First-principles data

MACE-MPA-0 (machine-learned potential) predicts that AlAgGeSe$_{3}$S (P1, #1) has a VRH shear modulus G of 15.03 GPa, an E$_{Hill}$ of 38.80 GPa, a maximum zone-centre vibrational frequency of the computational cell of 382.5 1/cm, a mixing enthalpy with respect to I$\bar{4}$ AgAlGeSe$_{4}$ and I$\bar{4}$ AgAlGeS$_{4}$ of 5.602 meV per atom, a Poisson's ratio (Hill) of 0.291 and a polycrystalline longitudinal elastic wave velocity v$_{l}$ of 3.381 km s⁻¹. PET-OMAD-S (machine-learned potential) gives Ir4As4Se3S (R3) a VRH shear modulus G of 96.19 GPa, an E$_{Hill}$ of 240.6 GPa, an elastic constant C$_{11}$ of 279.2 GPa, an elastic constant C$_{12}$ of 88.40 GPa, an elastic constant C$_{13}$ of 108.7 GPa and an elastic constant C$_{33}$ of 278.1 GPa. MACE-MPA-0 (machine-learned potential) gives AlCu$_{4}$W (Cmmm, #65) a VRH shear modulus G of 53.94 GPa, an E$_{Hill}$ of 144.6 GPa, a Poisson's ratio (Hill) of 0.341, a polycrystalline longitudinal elastic wave velocity v$_{l}$ of 4.752 km s⁻¹, a polycrystalline transverse sound velocity of 2.337 km s⁻¹ and a Debye temperature Θ$_{D}$ from the average sound velocity of 332.0 K. PET-OMat-S (machine-learned potential) gives HfScIn (P4/nmm) a VRH shear modulus G of 22.82 GPa, an E$_{Hill}$ of 62.10 GPa, an elastic constant C$_{11}$ of 97.42 GPa, an elastic constant C$_{12}$ of 70.98 GPa, an elastic constant C$_{13}$ of 49.05 GPa and an elastic constant C$_{33}$ of 136.1 GPa.